With r²SCAN, we obtain for Sr2RuAlO6 (space group Fm-3m, cubic) ((001) biaxial strain, ε = +1%) (remark: not the ground state) a magnetic moment of 0.30 μB/atom.
With r²SCAN, we obtain for VTa2Se4 (space group C2/m, monoclinic) a magnetic moment of 0.33 μB/atom.